Simulation summary

- ordered TiV2Ta0.5Nb0.5Si4 (Amm2): DFT-PBEsol density 5.882 g/cm³, mean distance to the nearest neighbour 2.564 Å, lattice constant a 7.982 Å, lattice constant b 5.979 Å, lattice constant c 9.442 Å, mean distance from Nb to its 12 nearest neighbours 2.748 Å